| compound | space group | case | theory | (+1/0) charge transition level above the VBM [eV] | (+1/0) charge transition level below the CBM [eV] | (0/-1) charge transition level above the VBM [eV] | (0/-1) charge transition level below the CBM [eV] |
|---|---|---|---|---|---|---|---|
| Cu4 S16 Zr7 | R3m | Nb atom occupying a Zr lattice site (Nb_Zr), Wyckoff 9b, (x, y, z) = (0.16, 0.84, 0.39) | DD-RSH-CAM | 0.86 | 0.46 | 1.28 | 0.05 |